DFT results

At the r2SCAN level, the point defect H$_{\mathrm{i}}$ in CuAu-type InGaAs$_2$ ((001) layers occupied alternately by In and Ga (in practice a mostly random solid solution), charge q = +1) (remark: such values missed their lab check; one k-point can split like atoms by about 0.3 eV) shows an initial-state chemical shift of the arsenic 3d binding energy for one atom 1.5 Å from the centre of the defect, referenced to the perfect lattice of 0.66 eV, an initial-state E$_B$(defective) − E$_B$(pristine) for As 3d, averaged over 2 atoms 3.2 Å from the defect center of 0.38 eV, an initial-state chemical shift of the arsenic 3d binding energy for one atom 3.5 Å from the centre of the defect, referenced to the perfect lattice of 0.34 eV, an initial-state E$_B$(defective) − E$_B$(pristine) for As 3d, averaged over 2 atoms 4.1 Å from the defect center of 0.23 eV and an initial-state E$_B$(defective) − E$_B$(pristine) for As 3d, averaged over 2 atoms 4.3 Å from the defect center of 0.24 eV.
According to r2SCAN, the point defect B$_{\mathrm{Ga}}$ in zincblende GaAs (in the q = 0 charge state) (remark: such values missed their lab check; one k-point can split like atoms by about 0.3 eV) has an initial-state E$_B$(defective) − E$_B$(pristine) for As 3d, averaged over 4 atoms 2.2 Å from the defect center of 0.23 eV.
At the r2SCAN level, the point defect v$_{\mathrm{Al}}$ in cubic AlAs (in the q = -3 charge state) (remark: such values missed their lab check) shows an initial-state E$_B$(defective) − E$_B$(pristine) for As 3d, averaged over 4 atoms 2.2 Å from the defect center of -1.71 eV.
According to r2SCAN, the point defect H$_{\mathrm{i}}$ in cubic BAs (F$\bar{4}$3m, no. 216) (in the q = -1 charge state) (remark: such values missed their lab check) has an initial-state E$_B$(defective) − E$_B$(pristine) for As 3d, averaged over 3 atoms 2.3 Å from the defect center of -0.62 eV, an initial-state E$_B$(defective) − E$_B$(pristine) for As 3d, averaged over 3 atoms 2.5 Å from the defect center of -0.34 eV and an initial-state chemical shift of the arsenic 3d binding energy for one atom 4.0 Å from the centre of the defect, referenced to the perfect lattice of -1.58 eV.